DFT results

formula	symmetry	system	theory	remark	result
AuCu3Sn2Bi2	P3m1	Sn_Au× defect, 32-atom cell	r²SCAN+rVV10	-	density of states within about 0.4 eV of the Fermi level 0.364 states/eV per atom
Ir4PtAl5	P4/mmm	(110) surface, 8.3 Å film	GGA-PBEsol	-	surface energy 2.23 J/m²
Li2MgIn	Fm-3m	-	r²SCAN	-	formation energy -0.27 eV per atom
BiSb3Te3S3	Pm	-	MS0	doubtful: it includes the strain energy of another functional's geometry	formation energy -0.12 eV per atom
GeBiSbTe4	P2	Bi_Te× defect (next to 1 Bi, 1 Ge and 2 Sb), 28-atom cell, from the pure elements	LDA	-	formation energy 0.49 eV
Hf2CSb	P6_3/mmc	(11-20) surface plane, 5.1 Å film	BEEF-vdW	-	density of states within about 0.2 eV of the Fermi level 0.558 states/eV per atom
BaIrNiAs2	I-4m2	(100) surface plane, 4.0 Å film	r²SCAN	-	surface energy 0.76 J/m²
Nb5V	C2/m	-	GGA-PBEsol	-	volume 16.8 Å³ per atom
Ti2OF5	Imm2	Sc_Ti defect, 1 in 8	HISS	doubtful: the cells may differ in a second way, such as a distortion that only some of them made, so their differences needn't come from the stated change	largest spin moment on one atom 0.781 μB
RbAlSbH	R3m	-	HSE06	-	calculated widest gap near the Fermi level 2.461 eV; calculated gap between filled and empty levels 2.461 eV
Nb5Te4	I4/m	-	r²SCAN	-	density of states within about 0.4 eV of the Fermi level 0.596 states/eV per atom
tetragonal Cs2AgF4	-	(001) surface plane, 14.4 Å film	LDA	-	density of states within about 0.2 eV of the Fermi level 0.411 states/eV per atom
La2Rh3CuGa4	P-4m2	Pt_Rh defect (4-fold site), 8.33% Pt	HISS	-	density of states within about 0.4 eV of the Fermi level 0.537 states/eV per atom
Ca2ZnTeO6	R3	Sb_Ca defect (site 1 of 2), 1 in 6	PET-OMAD-S (machine-learned potential)	-	substitution energy 4.82 eV
BaAg2SnSe2STe	P1	-	HSE06	doubtful: it includes the strain energy of another functional's geometry	energy of mixing from BaAg2SnSe3Te and BaAg2SnS3Te in the P1 structure 1.258 meV/atom
A15 V3Pt	-	-	GGA-PBEsol	-	formation energy -0.43 eV per atom